Computed values

Compound  Symmetry  Functional  Remark  Result
GeS6Sn4  Cc  r²SCAN+rVV10  elastically unstable  elastic constant (C44) 8.3 GPa; elastic constant (C55) 6.1 GPa; elastic constant (C66) 0.8 GPa; elastic constant (C15) -1.6 GPa; elastic constant (C25) 4.3 GPa; elastic constant (C35) 6.8 GPa
CuMgScSe3  Cmcm  r²SCAN  -  elastic constant (C11) 147 GPa; elastic constant (C12) 34.3 GPa; elastic constant (C13) 26.7 GPa; elastic constant (C22) 110 GPa; elastic constant (C23) 38.0 GPa; elastic constant (C33) 97.4 GPa
CoGd7I12  P1  r²SCAN+rVV10  -  elastic constant (C45) 1.6 GPa; elastic constant (C46) -0.1 GPa; elastic constant (C56) 0.3 GPa
KIn3Cr2O8(OH)6  R-3m  r²SCAN  -  elastic constant (C11) 103 GPa; elastic constant (C12) 30.9 GPa; elastic constant (C13) 20.6 GPa; elastic constant (C33) 53.6 GPa; elastic constant (C44) 22.4 GPa; elastic constant (C14) -0.8 GPa